First-principles data

intermetallic SrZnAl [P-6m2, no. 187] | r2SCAN | plasma frequency ωp: 4.66 eV | Fermi-surface rms average of vF: 5.96 ×10⁵ m/s | ρ0 × λ: 15.1 ×10⁻¹⁶ Ω m² | minimum plasma energy ħω_p: 3.94 eV | plasma frequency along the direction where it is highest: 5.83 eV | electrical resistivity times electron mean free path (ρ·λ) for transport along the best axis: 9.86 ×10⁻¹⁶ Ω m²
MnAlIrO6 [P-31c] | r²SCAN+U | plasma frequency ωp: 1.62 eV | Fermi-surface rms average of vF: 1.94 ×10⁵ m/s | ρ0 × λ: 43.3 ×10⁻¹⁶ Ω m² | minimum plasma energy ħω_p: 1.42 eV | plasma frequency along the direction where it is highest: 1.96 eV | electrical resistivity times electron mean free path (ρ·λ) for transport along the best axis: 32.0 ×10⁻¹⁶ Ω m²
lanthanum platinum indium germanide (La2Pt4In3Ge) [P-4m2, no. 115] | r2SCAN | plasma frequency ωp: 4.09 eV | Fermi-surface rms average of vF: 4.97 ×10⁵ m/s | ρ0 × λ: 15.3 ×10⁻¹⁶ Ω m² | minimum plasma energy ħω_p: 2.88 eV | plasma frequency along the direction where it is highest: 4.57 eV | electrical resistivity times electron mean free path (ρ·λ) for transport along the best axis: 12.0 ×10⁻¹⁶ Ω m²
intermetallic BaLa4Ag5 [P4/mmm, no. 123] | r2SCAN | plasma frequency ωp: 3.95 eV | Fermi-surface rms average of vF: 4.70 ×10⁵ m/s | ρ0 × λ: 15.3 ×10⁻¹⁶ Ω m² | minimum plasma energy ħω_p: 2.93 eV | plasma frequency along the direction where it is highest: 4.38 eV | electrical resistivity times electron mean free path (ρ·λ) for transport along the best axis: 12.5 ×10⁻¹⁶ Ω m²